The band of the symmetric B-O stretch of OH bonded to B (mixed with the Si-O stretch of O bonded to B and Si; motion of the slab's own bonds; one mode per cell) at the reacting site before the step B-O-H* + HfCl4 → B-O-HfCl3* + HCl (earlier: BCl3 binds at O-H and loses Cl as HCl, then H2O replaces the grafted group's Cl with OH, releasing HCl (twice)) on hydroxylated α-cristobalite SiO2(101) (single silanols, 4.9 OH/nm²) (supercell cross-section 1.6 nm²) was studied in r2SCAN+rVV10 (remark: not checked against measurements; less sure, as it couples to atoms that were held), where its IR band intensity per simulation cell (electric field along the surface normal) equals 1.5 km/mol.
The band of the antisymmetric deformation of CH3 bonded to C (mixed with the umbrella of CH3 bonded to C; the lower in wavenumber of 2 such; one mode per cell) at the reacting site after the step ZnEt2 → ZnEt* + Et* on (2×2)-O/Ru(0001), 0.25 ML in hcp hollow sites (supercell cross-section 1.0 nm²) was studied in rev-vdW-DF2 (remark: not checked against measurements; the product may have lower forms), where its IR band intensity per simulation cell (electric field along the surface normal) equals 0.0 km/mol.
The band of the bend of GeH bonded to Ge and two Si (4 modes per cell) at the reacting site after the step H* + H* → H2(g) (with one atom from each of two neighbouring top atoms that aren't dimerised (GeH-H and GeH-H); each site atom also has an outer H) on Si(001)-(2×1) surface covered with adsorbed hydrogen (supercell cross-section 2.4 nm²) was studied in rev-vdW-DF2 (remark: not checked against measurements; the product may have lower forms), where its IR band intensity per simulation cell (electric field along the surface normal) equals 0.2 km/mol.
Within r2SCAN+rVV10, the band of the umbrella of CH3 bonded to N (2 modes per cell) at the reacting site before the step N-Hf(NH2)(NEtMe)2* + NH3 → N-Hf(NH2)2(NEtMe)* + HNEtMe (earlier: Hf(NEtMe)4 binds at N-H and loses NEtMe as HNEtMe, then NH3 replaces the grafted group's NEtMe with NH2, releasing HNEtMe) on β-Si3N4(0001) with surface densities of 6.0 nm⁻² for NH2 and 6.0 nm⁻² for NH (supercell cross-section 1.5 nm²) (remark: not checked against measurements) is found to have an IR band intensity per simulation cell (electric field along the surface normal) of 0.4 km/mol.